Computed values

Within r²SCAN, an O atom (bonded to 2 In and 2 Zn; 2.97 Å from the defect) at an O vacancy (charge 0; the missing O was bonded to 1 In and 3 Zn; nearest metals Zn at 1.7 Å, Zn at 1.8 Å, Zn at 2.1 Å, In at 2.2 Å and Zn at 2.9 Å) in amorphous indium-zinc oxide (1:5 In:Zn) (remark: such values missed their lab check; a learned potential made the glass; it may ionize in a larger cell) is found to have a quadrupole coupling C_Q of ¹⁷O of 2.29 MHz and a field-gradient asymmetry η of 0.81.

The reaction H2O(g) → O(surface) + H2(g) on initially bare Cu(111), after adsorbing 6.1 O per nm² (0.66 nm² cell) was studied in RPBE//r2SCAN+rVV10 (remark: r2SCAN+rVV10 missed its lab check), where its mean reaction energy (from zero up to this coverage) equals 1.28 eV.

Within HSE06 (partly with r2SCAN force constants) + T-matrix and Boltzmann transport, substitutional Sb on the Al site in corundum (Al<sub>2</sub>O<sub>3</sub>) (orientationally averaged, 1×10²⁰ cm⁻³ defects in the -2 charge state, Sb displaced from the lattice site on relaxation, without phonon–carrier scattering) (remark: the same calculation in r2SCAN missed its lab check on dopants that give free carriers; the defect's scattering is probably a little low; may not be converged in the phonon mesh; the change in the bonds probably reaches beyond the atoms calculated) is found to have a lattice thermal conductivity at 300 K (with only the defect's force-constant change) of 26.0 W/(m K).

Within r²SCAN, the 11 O atoms (those within 4 Å of the defect) at an O vacancy (charge 0; the missing O was bonded to 1 In, 1 Ga and 1 Zn; nearest metals Ga at 1.4 Å, In at 1.8 Å, Zn at 2.0 Å, In at 3.6 Å and In at 3.8 Å) in amorphous In-Ga-Zn-O (In:Ga:Zn = 2:1:1) (remark: not checked against measurements; a learned potential made the glass) is found to have a mean initial-state O 1s binding-energy shift (relative to the same atoms without the defect) of 0.05 eV.